Simulation summary

Task: estimate the RPBE ΔSCF on r²SCAN+rVV10 geometries result for a surface Rh atom (bonded to 9 Rh, and to N of the adsorbate; 0.1 Å above the adsorbate-free surface's top heavy atom; one of 3 alike) beside intact adsorbed benzotriazole on bare Rh(111) (coverage 1.01 per nm²) (remark: its lab check passed, but had no case like this).
Answer: binding energy of the Rh 3d5/2 photoemission line (zero at the Fermi level, calibrated using one measured line) 306.94 eV and Rh 3d5/2 CLS relative to the substrate component -0.28 eV

Q: What does PBE0-D3(BJ)//ωB97X-D3(BJ) give for gaseous Ru(OH)2F4 (remark: the singlet is spin-contaminated, so the true gap may be twice this; spin-contaminated)?
A: The E_S − E_T is 14.2 kJ mol⁻¹.

Task: estimate the DFT-PBEsol result for wurtzite Ga0.75Sc0.25N with B on 2.08% of the cation sites (stress-free, one quasi-random Ga35Sc12BN48 cell, uniform polarization reversal through the layered hexagonal structure) (remark: not checked against measurements).
Answer: activation barrier for ferroelectric switching 244.7 meV per formula unit and energy of the polarization-reversed state with respect to the starting state, for a fixed dopant arrangement -0.6 meV per formula unit

Q: What does rev-vdW-DF2//r²SCAN+rVV10 give for the reaction Al* + 3 F* + NH3(g) → Al vacancy + AlF3(NH3)(g) at a top Al atom (originally bonded to 2 O and 2 F) on amorphous Al₂O₃ surface with an F coverage of 7.2 nm⁻² (simulation cell with a 1.11 nm² cross-section parallel to the surface) (remark: not checked against measurements; one patch of a glass that a learned potential made; the surface is metastable, as it has a lower form)?
A: The energy change of the overall reaction per etched atom is 1.06 eV.

Task: estimate the ωB97X-D3(BJ) result for gaseous Mg(O2CH)2 (name: bis(formato)magnesium).
Answer: Hirshfeld charge q(Mg) 0.71 e and Hirshfeld charge on each formato ligand -0.35 e

Q: What does DFT-r2SCAN give for a free-standing 0.43 nm thick (0001) film of Ru (space group P63/mmc) (2 atomic layers)?
A: The density of states at the Fermi level is 1.03 states/(eV atom).

Q: What does PBE0-D3(BJ)//ωB97X-D3(BJ) give for gas-phase negative ion formation via e⁻ + NbO₂ → NbO⁻ + O (remark: not checked against measurements)?
A: The minimum energy thermochemically required for the reaction at 0 K is 5.34 eV.

Task: estimate the r²SCAN-D4//ωB97X-D3(BJ) result for the metathesis reaction SiHCl₃ + SiH₃N(CH₃)₂ → SiHCl₂N(CH₃)₂ + SiH₃Cl in the gas phase (remark: not checked against measurements).
Answer: Δ_rH(298 K) -24.7 kJ mol⁻¹

Task: estimate the PBEsol + Kubo-Greenwood result for site-exchange disorder in tungsten disilicide (space group I4/mmm, no. 139) (LRO parameter 0.76, ordered = 1, random = 0, no phonons, orientation-averaged) (remark: not checked against measurements; the true value may be far higher, owing to localization; the host has few or slow carriers, so it may be off severalfold; spin-orbit coupling, which is left out, would probably raise it).
Answer: ρ_0 300 μΩ cm

Task: estimate the DFT-r2SCAN result for P1 V1 Zr1 (space group Pnma, no. 62) (r²SCAN meta-GGA geometry, axes labelled c, a, b from longest to shortest).
Answer: Fermi velocity averaged over the Fermi surface 3.39 ×10⁵ m/s

Q: What does DFT-r2SCAN give for Cl substituting for Si at the (131) twin boundary in C54 TiSi2 (1.37 solute atoms per nm², with a the shortest axis and c the longest) (remark: not checked against measurements)?
A: The energy of segregation from the same kind of site in bulk TiSi₂ to the most stable site (negative if bound) is -0.36 eV.

Task: estimate the RPBE//rev-vdW-DF2 result for the reaction CH3CH(O)CHN(CH2)CH2* → CH3CHCHN(CH2)CH2* + O* on Si-terminated NiSi2(111).
Answer: forward activation barrier from the adsorbed reactant 1.20 eV

Task: estimate the r²SCAN+rVV10 result for β-Si3N4(0001) with 6.0 NH2 and 6.0 NH per nm², after replacing 2.0 NH2 per nm² by Br (1.50 nm² cell).
Answer: avg. Bader partial charge, added Br on 1 Si -0.75 e and mean bonded Br-Si interatomic distance, added Br attached to 1 Si 2.286 angstrom

Q: What does ωB97M-V//ωB97X-D3(BJ) give for the gas-phase dissociation Ni(CO)3(NCMe) → Ni(CO)3 + MeCN (NCMe: acetonitrile) (remark: not checked against measurements)?
A: The BDE at 0 K is 0.51 eV.

Task: estimate the DFT-r2SCAN result for GaAs (space group F-43m) (in compression along [111], other stresses relaxed).
Answer: Ga-As bond length (most elongated or least shortened bond) under a compressive strain of 10% 2.442 angstrom, Ga-As bond length (most elongated or least shortened bond) under a compressive strain of 12% 2.444 angstrom, Ga-As bond length (most elongated or least shortened bond) under a compressive strain of 14% 2.448 angstrom, Ga-As bond length (most elongated or least shortened bond) under a compressive strain of 16% 2.452 angstrom and Ga-As bond length (most elongated or least shortened bond) under a compressive strain of 18% 2.462 angstrom

Task: estimate the HISS result for O vacancy with added H near the amorphous HfO₂/amorphous SiO₂ interface (a-HfO₂ side of interface 1, d = 0.3 Å) (remark: one site in one model; shallow levels aren't counted; the passivant doesn't stay bonded at the defect; includes a wider rearrangement of the stack; its depth differs with its charge).
Answer: stable charge state at the a-HfO₂ VBM 3 e and q at E_F = E_CBM of amorphous HfO₂ -1 e

Q: What does a collision-limit estimate on PBE0-D3(BJ) give for the gas-phase reaction W(NEtMe)5 → W(NEtMe)4 + NEtMe (remark: not checked against measurements)?
A: The log10 of the upper-bound first-order rate constant (s⁻¹) in the high-pressure limit at 200 °C is 1.9, the log10 of the upper-bound first-order rate constant (s⁻¹) in the high-pressure limit at 300 °C is 5.2 and the log10 of the upper-bound first-order rate constant (s⁻¹) in the high-pressure limit at 400 °C is 7.4.

Q: What does r²SCAN-D4//rev-vdW-DF2 give for Cr(CO)₆ in the solid state (molecular solid, orthorhombic Pnma, 4 formula units per unit cell) (remark: the same calculation in rev-vdW-DF2 missed its lab check on differences between like compounds; melting and decomposition are ignored; this method overstates metal-organics' vapor pressures, on average over tenfold)?
A: The log10 VP (Pa, -50 °C) is -1.7, the log10 VP (Pa, 0 °C) is 1.4, the log10 VP (Pa, 25 °C) is 2.5, the log10 VP (Pa, 50 °C) is 3.5 and the sublimation point at 1 Torr is 289 K.

Task: estimate the optB88-vdW//r²SCAN+rVV10 result for the reaction Mo(PhEt)2 → Mo(PhEt)* + PhEt* (Mo(PhEt)2 = bis(ethylbenzene)molybdenum) at a full inhibitor layer of butanal (bound by butanal → C4H7O* + ½ H2; 5.6 per nm²) on clean TiN (100) facet (cell footprint 1.78 nm²) (remark: not checked against measurements; a structure isn't fully relaxed; a surface atom is drawn up, over an unknown barrier; from a constrained structure, not a true saddle; the inhibitors move aside, over an unknown barrier).
Answer: apparent activation energy relative to the separated reactants 7.20 eV and ΔE_TS, inhibited minus uninhibited surface, each at its best site 7.36 eV

Task: estimate the HSE06 on r²SCAN geometries result for an In atom (bonded to 5 O at 2.07 to 2.31 Å) in a-InGaZnO (In:Ga:Zn = 2:1:1) (pristine, quenched model 1) (remark: such values missed their lab check, which had only other elements; a learned potential made the glass).
Answer: ¹¹⁵In C_Q -266 MHz

Task: estimate the DFT-r2SCAN result for Mg3Pt (space group P63/mmc) (r2SCAN structure).
Answer: Fermi velocity averaged over the Fermi surface 8.05 ×10⁵ m/s

Task: estimate the PBE0-D3(BJ)//ωB97X-D3(BJ) result for the gas-phase dissociative ionization e⁻ + AuMe(C2H4) → AuMe⁺ + C2H4 + 2 e⁻ (remark: not checked against measurements).
Answer: minimum energy thermochemically required for the reaction at 0 K 10.59 eV

Task: estimate the scalar-relativistic r²SCAN result for an isolated system of two neutral potassium atoms (lowest-energy state found, separate α and β spatial orbitals).
Answer: ⟨S²⟩ at 3 Å 0.00 and ⟨S²⟩ at 3.25 Å 0.00

Task: estimate the r²SCAN+rVV10 result for the etch step H2O2(g) → H2O (near the surface, with no covalent bond to it) + O (on the site's own Si and its neighbour Si), with the surface's Si-Si (the named bond) parted (the first reaction of H2O2 near the Si-Si dimer bond of (*Ge)(*Si)(*SiH)SiH; Ge in place of one of the site's Si neighbours) on (2×1) Si(100) with H on every dimer atom, one each (simulation cell with a 1.18 nm² cross-section parallel to the surface) (remark: not checked against measurements).
Answer: binding energy of the reactant on the surface before reaction (negative if bound) -0.24 eV and reaction energy from the separated reactants to the product -5.42 eV

Q: What does LDA on r²SCAN+rVV10 geometries give for a free-standing ZrO₂ slab (parent phase: polar orthorhombic Pca21, orientation: (101), cation layers: 8) (bulk P along [001], HF surface density of 3 per 37 Å² on each of the two faces) (remark: not checked against measurements)?
A: The relative energy of the parent bulk polymorph, referenced to bulk monoclinic P21/c is 40.1 meV per cation.

Q: What does ωB97M-V/SMD//B3LYP-D4 give for the Si(NH₂)₃-N(SiH₃)₂ + H2O reaction in aqueous solution (H₂PO₄⁻-assisted Si–N cleavage, silicon nitride cluster model) (associative attack at 1 molar etchant, with 3 more water molecules included explicitly) (remark: this method missed its lab check)?
A: The Gibbs free energy of the fourth transition state (Si-N bond cleavage) relative to the separated reactants at 25 °C is 23.1 kJ mol⁻¹ and the ΔG_PC relative to isolated reactants (T = 25 °C) is -65.2 kJ mol⁻¹.

Task: estimate the rev-vdW-DF2 result for the band of the scissor of CH2 bonded to two C (one mode per cell) at the reacting site after the step O-H* + Ru(EtCp)(dmpd) → O-Ru(EtCp)* + Hdmpd (dmpd = 2,4-dimethylpentadienyl) on α-cristobalite SiO₂(101) with a single-silanol density of 4.9 nm⁻² (cell covering 1.6 square nanometres) (remark: such values missed their lab check in r2SCAN+rVV10; the product may have lower forms).
Answer: harmonic wavenumber 1415 cm^-1

Task: estimate the DFT-r2SCAN result for an In atom (bonded to 6 O; 3.29 Å from the defect) at an O vacancy holding one H (charge +1; as H on metal; the missing O was bonded to 1 In and 3 Zn; nearest metals Zn at 1.7 Å, In at 2.2 Å, Zn at 2.4 Å, Zn at 2.5 Å and In at 3.3 Å) in a-In-Zn-O (cation ratio In:Zn = 1:1) (remark: such values missed their lab check, which had only other elements; a learned potential made the glass).
Answer: ¹¹⁵In C_Q 210 MHz and quadrupolar asymmetry 0.89

Q: What does transition-state theory on ωB97M(2)//PBE0-D3(BJ) give for the gas-phase reaction Si(NEtMe)4 + H2O → Si(NEtMe)3(OH) + HNEtMe (remark: not checked against measurements; the barrier from the reactants' complex may be much higher)?
A: The log10 of the effective first-order rate constant in s⁻¹ for 100 Pa of coreactant at 200 °C is -10.7, the log10 of the effective first-order rate constant in s⁻¹ for 100 Pa of coreactant at 300 °C is -8.6 and the log10 of the effective first-order rate constant in s⁻¹ for 100 Pa of coreactant at 400 °C is -7.0.

Task: estimate the harmonic transition-state theory on r²SCAN+rVV10//rev-vdW-DF2 result for the reaction CCCC* → 2 C2* on Al-terminated RuAl(100) (remark: the same calculation in rev-vdW-DF2 missed its lab check on barriers).
Answer: log10 k_f(200 °C) in s⁻¹ 9.4, log10 k_f(300 °C) in s⁻¹ 10.1, log10 k_f(400 °C) in s⁻¹ 10.5 and log10 of the reverse reaction rate per site in s⁻¹ at unit coverages and 300 °C 6.7

Q: What does PBEsol + Boltzmann transport with a constant mean free path give for full-Heusler Ni2HfSn (space group Fm-3m) (r2SCAN structure) (remark: the same calculation in r2SCAN missed its lab check)?
A: The 295 K ordinary Hall coeff. (low field, − for electrons, + for holes) is 3.09 ×10⁻¹⁰ m³/C.

Q: What does HISS + transition-state theory with a kT/h prefactor give for an O vacancy near the interface in Hf₀.₅Zr₀.₅O₂/SiO₂/Si(001) (1.1 Å into the amorphous Hf0.5Zr0.5O2 from interface 2, the first interface of SiO2 with Hf0.5Zr0.5O2, total charge +1, reaction: H in the O vacancy → the vacancy + H on a nearby anion) (remark: one path at one site in one model; not checked against measurements)?
A: The base-10 logarithm of the zero-point-corrected forward rate in s⁻¹ at 125 °C is -28.7, the base-10 logarithm of the zero-point-corrected forward rate in s⁻¹ at 400 °C is -11.5, the log10 k_r (s⁻¹, ZPE-corrected, T = 125 °C) is 6.4 and the log10 k_r (s⁻¹, ZPE-corrected, T = 400 °C) is 9.3.